{"compound": "O vacancy in the near-interface region of SiO2 on polar-face GaN", "system": "1.1 Å into the amorphous SiO2 from interface 2, the N face, (000-1), of GaN against SiO2, total charge 0, reaction: Si-Si + H2O → Si-OH + H-Si", "method": "r2SCAN+rVV10", "remark": "one path at one site in one model; an end point may not be fully relaxed; not checked against measurements", "activation barrier in the forward direction [eV]": 1.98}
{"compound": "Si dangling bond with three Si back-bonds in the near-interface region of Si(001) covered by HfSiO4", "system": "0.6 Å into the Si from interface 1, the upper (001) face of Si against HfSiO4, total charge 0, reaction: Si-H → H in one of that atom's back bonds", "method": "r2SCAN", "remark": "one path at one site in one model; the same calculation in HSE06 missed its lab check", "activation barrier in the forward direction [eV]": 1.68, "reverse energy barrier [eV]": 0.11, "reaction energy (negative = exothermic) [eV]": 1.58}
{"compound": "oxygen vacancy near the interface between Al2O3 and As-terminated In0.5Ga0.5As(001)", "system": "5.2 Å into the amorphous Al2O3 from interface 1, the upper As-terminated (001) face of In0.5Ga0.5As against Al2O3, total charge 0, reaction: the O vacancy + H2 → 2 H on its cations", "method": "r2SCAN", "remark": "one path at one site in one model; not checked against measurements", "activation barrier in the forward direction [eV]": 0.41, "reverse energy barrier [eV]": 1.86, "reaction energy (negative = exothermic) [eV]": -1.45}
{"compound": "an O vacancy near the interface of HfO2 on Si(001)", "system": "2.7 Å into the amorphous HfO2 from interface 1, the upper (001) face of Si against HfO2, total charge +2, reaction: H in the O vacancy + H on a nearby anion → the vacancy + H2", "method": "HSE06", "remark": "one path at one site in one model; not checked against measurements", "activation barrier in the forward direction [eV]": 0.99}
{"compound": "Si•(O₂Si) dangling bond near the Si(110)/SiO2 boundary", "system": "1.4 Å into the amorphous SiO2 from interface 1, total charge 0, reaction: Si• + HF → Si-F + H", "method": "HSE06", "remark": "one path at one site in one model; the released atom ends up bonded, not free; the climb out of an intermediate well exceeds this barrier; more than one step, with one saddle converged; not checked against measurements", "activation barrier in the forward direction [eV]": 0.21}
{"compound": "Si dangling bond (Si₂Ge back-bonds) near the interface of SiO2 with Si0.5Ge0.5(001) strained to the Si lattice", "system": "0.8 Å into the Si0.5Ge0.5 from interface 2, total charge 0, reaction: Si-H + NH3 → Si-NH2 + H2", "method": "RPBE", "remark": "one path at one site in one model; may include a change elsewhere in the stack; not checked against measurements", "activation barrier in the forward direction [eV]": 0.98, "reverse energy barrier [eV]": 1.01, "reaction energy (negative = exothermic) [eV]": -0.02}
{"compound": "O vacancy near the interface of an amorphous Al2O3 layer on a WSe2 monolayer", "system": "1.7 Å into the amorphous Al2O3 from interface 1, total charge +2, reaction: H in the O vacancy + H on a nearby anion → the vacancy + H2", "method": "HSE06+D3(BJ)", "remark": "one path at one site in one model; may include a change elsewhere in the stack; a higher saddle may be missing; more than one step, with one saddle converged; the reactants have a lower arrangement; not checked against measurements", "activation barrier in the forward direction [eV]": 1.15}
{"compound": "intact Ga-O bond near the interface of amorphous SiO2 on (-201) β-Ga2O3", "system": "0.0 Å into the β-Ga2O3 from interface 1, total charge 0, reaction: Ga-O + H2O → Ga-OH + H-O", "method": "HSE06", "remark": "one path at one site in one model; the bonds that change differ from those named; not checked against measurements", "activation barrier in the forward direction [eV]": 0.34, "reverse energy barrier [eV]": 0.81, "reaction energy (negative = exothermic) [eV]": -0.48}
{"compound": "nitrogen vacancy near the Al2O3/GaN(0001) interface", "system": "3.5 Å into the GaN from interface 2, the N face, (000-1), of GaN against Al2O3, total charge +2, reaction: H in the N vacancy → the vacancy + H on a nearby anion", "method": "HISS", "remark": "one path at one site in one model; not checked against measurements", "activation barrier in the forward direction [eV]": 2.73, "reverse energy barrier [eV]": 1.51, "reaction energy (negative = exothermic) [eV]": 1.22}
{"compound": "regular Al–O bond near the a-Al2O3/SnO(001) interface", "system": "0.4 Å into the amorphous Al2O3 from interface 1, total charge 0, reaction: Al-O + H2O → Al-OH + H-O", "method": "HISS", "remark": "one path at one site in one model; may include a change elsewhere in the stack; not checked against measurements", "activation barrier in the forward direction [eV]": 0.32, "reverse energy barrier [eV]": 1.37, "reaction energy (negative = exothermic) [eV]": -1.06}
{"compound": "a Si dangling bond (backed by three C) near the interface of Al2O3 on 4H-SiC(0001)", "system": "0.9 Å into the 4H-SiC from interface 1, the Si face, (0001), of 4H-SiC against Al2O3, total charge 0, reaction: Si-H + H′2 → Si-H′ + HH′", "method": "RPBE", "remark": "one path at one site in one model; the same calculation in HSE06 missed its lab check", "activation barrier in the forward direction [eV]": 1.72, "reverse energy barrier [eV]": 1.71, "reaction energy (negative = exothermic) [eV]": 0.01}
{"compound": "O vacancy in the interfacial region of orthorhombic Hf0.5Zr0.5O2(100) on amorphous Al2O3", "system": "1.3 Å into the amorphous Al2O3 from interface 1, total charge 0, reaction: the O vacancy + H2 → 2 H on its cations", "method": "HISS", "remark": "one path at one site in one model; the reactants have a lower arrangement; not checked against measurements", "activation barrier in the forward direction [eV]": 0.14, "reaction energy (negative = exothermic) [eV]": -2.21}